When p-type transport in x-dicalcium silicate is calculated with r2SCAN with spin–orbit coupling (remark: The holes are so heavy that they may hop rather than move in bands, which the calculation assumes), the S at carrier concentration 1e+18 cm⁻³ and T = 300 K is 769 μV K⁻¹, the S at carrier concentration 1e+19 cm⁻³ and T = 300 K is 571 μV K⁻¹, the S at carrier concentration 1e+20 cm⁻³ and T = 300 K is 372 μV K⁻¹ and the S at carrier concentration 1e+21 cm⁻³ and T = 300 K is 168 μV K⁻¹.
We ran HSE06 with spin–orbit coupling on electrons as charge carriers in Sr2CaS3 in P-3m1, no. 164 and found that its S at carrier concentration 1e+18 cm⁻³ and T = 300 K is -495 μV K⁻¹, its S at carrier concentration 1e+19 cm⁻³ and T = 300 K is -299 μV K⁻¹, its S at carrier concentration 1e+20 cm⁻³ and T = 300 K is -124 μV K⁻¹ and its S at carrier concentration 1e+21 cm⁻³ and T = 300 K is -32 μV K⁻¹.
We ran HSE06 with spin–orbit coupling on holes in Cu2ZnSiTeSe3 in Cm and found that its S at carrier concentration 1e+18 cm⁻³ and T = 300 K is 429 μV K⁻¹, its S at carrier concentration 1e+19 cm⁻³ and T = 300 K is 241 μV K⁻¹, its S at carrier concentration 1e+20 cm⁻³ and T = 300 K is 104 μV K⁻¹ and its S at carrier concentration 1e+21 cm⁻³ and T = 300 K is 65 μV K⁻¹.
When holes in SrCrO4 in P21/c is calculated with r2SCAN with spin–orbit coupling (remark: The holes are so heavy that they may hop rather than move in bands, which the calculation assumes), the S at carrier concentration 1e+18 cm⁻³ and T = 300 K is 719 μV K⁻¹, the S at carrier concentration 1e+19 cm⁻³ and T = 300 K is 521 μV K⁻¹, the S at carrier concentration 1e+20 cm⁻³ and T = 300 K is 326 μV K⁻¹ and the S at carrier concentration 1e+21 cm⁻³ and T = 300 K is 150 μV K⁻¹.
When holes in Ba5P4 in Cmce is calculated with HSE06 with spin–orbit coupling, the S at carrier concentration 1e+18 cm⁻³ and T = 300 K is 497 μV K⁻¹, the S at carrier concentration 1e+19 cm⁻³ and T = 300 K is 303 μV K⁻¹, the S at carrier concentration 1e+20 cm⁻³ and T = 300 K is 133 μV K⁻¹ and the S at carrier concentration 1e+21 cm⁻³ and T = 300 K is 54 μV K⁻¹.
We ran r2SCAN with spin–orbit coupling on p-type transport in cesium dichloroiodide in R-3m, no. 166 and found that its S at carrier concentration 1e+18 cm⁻³ and T = 300 K is 685 μV K⁻¹, its S at carrier concentration 1e+19 cm⁻³ and T = 300 K is 488 μV K⁻¹, its S at carrier concentration 1e+20 cm⁻³ and T = 300 K is 296 μV K⁻¹ and its S at carrier concentration 1e+21 cm⁻³ and T = 300 K is 124 μV K⁻¹.
When electrons in LaTa3O9 in C2/m is calculated with r2SCAN with spin–orbit coupling, the S at carrier concentration 1e+18 cm⁻³ and T = 300 K is -508 μV K⁻¹, the S at carrier concentration 1e+19 cm⁻³ and T = 300 K is -313 μV K⁻¹, the S at carrier concentration 1e+20 cm⁻³ and T = 300 K is -144 μV K⁻¹ and the S at carrier concentration 1e+21 cm⁻³ and T = 300 K is -25 μV K⁻¹.
We ran r2SCAN with spin–orbit coupling on electrons in zinc-blende CdTe in F-43m and found that its S at carrier concentration 1e+18 cm⁻³ and T = 300 K is -193 μV K⁻¹ and its S at carrier concentration 1e+19 cm⁻³ and T = 300 K is -63 μV K⁻¹.
When p-type transport in K3BaCu7S6 in C2/m, no. 12 is calculated with r2SCAN with spin–orbit coupling (remark: The undoped crystal's own electrons and holes change the coefficient by 10 μV/K or more up to 10¹⁸ per cm³ at 300 K, up to 10¹⁹ at 600 K and up to 10²⁰ at 900 K, and the second set's often at heavier doping and lower temperature too. Those values, of which some even have their sign reversed, hang on the gap, and on giving electrons and holes the same relaxation time. r2SCAN usually makes a gap too narrow. HSE06 gives these bands a gap of 1.12 eV), the S at carrier concentration 1e+18 cm⁻³ and T = 300 K is 516 μV K⁻¹, the S at carrier concentration 1e+19 cm⁻³ and T = 300 K is 338 μV K⁻¹, the S at carrier concentration 1e+20 cm⁻³ and T = 300 K is 167 μV K⁻¹ and the S at carrier concentration 1e+21 cm⁻³ and T = 300 K is 47 μV K⁻¹.
We ran HSE06 with spin–orbit coupling on p-type transport in CuBeGaSe3 in Cm, no. 8 and found that its S at carrier concentration 1e+18 cm⁻³ and T = 300 K is 559 μV K⁻¹, its S at carrier concentration 1e+19 cm⁻³ and T = 300 K is 361 μV K⁻¹, its S at carrier concentration 1e+20 cm⁻³ and T = 300 K is 167 μV K⁻¹ and its S at carrier concentration 1e+21 cm⁻³ and T = 300 K is 28 μV K⁻¹.
When p-type transport in orthorhombic BaNi2P4 is calculated with r2SCAN with spin–orbit coupling (remark: The undoped crystal's own electrons and holes change the coefficient by 10 μV/K or more up to 10²¹ per cm³ at 300 K, up to 10²¹ at 600 K and up to 10²¹ at 900 K, and the second set's often at heavier doping and lower temperature too. Those values hang on the overlap, and on giving electrons and holes the same relaxation time. r2SCAN can close a real gap. HSE06 gives these bands no gap), the S at carrier concentration 1e+18 cm⁻³ and T = 300 K is 6 μV K⁻¹, the S at carrier concentration 1e+19 cm⁻³ and T = 300 K is 6 μV K⁻¹, the S at carrier concentration 1e+20 cm⁻³ and T = 300 K is 6 μV K⁻¹ and the S at carrier concentration 1e+21 cm⁻³ and T = 300 K is 6 μV K⁻¹.
When electrons as charge carriers in columbite calcium metaniobate is calculated with r2SCAN with spin–orbit coupling (remark: The electrons are so heavy that they may hop rather than move in bands, which the calculation assumes), the S at carrier concentration 1e+18 cm⁻³ and T = 300 K is -791 μV K⁻¹, the S at carrier concentration 1e+19 cm⁻³ and T = 300 K is -593 μV K⁻¹, the S at carrier concentration 1e+20 cm⁻³ and T = 300 K is -394 μV K⁻¹ and the S at carrier concentration 1e+21 cm⁻³ and T = 300 K is -197 μV K⁻¹.